Calculated properties

At the r²SCAN+rVV10 level, a lone Zn adatom on bare wurtzite ZnO(10-10) shows a distance to the nearest O atom (at its lowest site) of 2.00 Å, a height above the clean surface's outermost atom (at its lowest site) of 1.49 Å, a Bader charge (at its lowest site) of 0.32 e and a magnitude of its Hirshfeld spin moment (at its lowest site) of 0.00 μB. At the r²SCAN+rVV10 level, a single Os adatom on TiN(111), with a full layer of O in the places of the next N (remark: the adatom is metastable, as it's lower once it enters or rearranges the surface; an idealized termination) shows a distance to the nearest O atom (at its lowest site) of 1.92 Å, a height above the clean surface's outermost atom (at its lowest site) of 0.72 Å, a Bader charge (at its lowest site) of 0.14 e and a magnitude of its Hirshfeld spin moment (at its lowest site) of 0.00 μB. At the r²SCAN+rVV10 level, Zr₁ on bare anatase TiO₂(101) (remark: the adatom is metastable, as it's lower once it enters or rearranges the surface) shows a distance to the nearest O atom (at its lowest site) of 2.01 Å, a height above the clean surface's outermost atom (at its lowest site) of 0.60 Å, a Bader charge (at its lowest site) of 2.00 e and a magnitude of its Hirshfeld spin moment (at its lowest site) of 0.82 μB. At the r²SCAN+rVV10 level, an individual Ag adatom on a bare (-111)-oriented monoclinic ZrO₂ substrate shows a distance to the nearest O atom (at its lowest site) of 2.27 Å, a height above the clean surface's outermost atom (at its lowest site) of 1.16 Å, a Bader charge (at its lowest site) of 0.05 e and a magnitude of its Hirshfeld spin moment (at its lowest site) of 0.61 μB.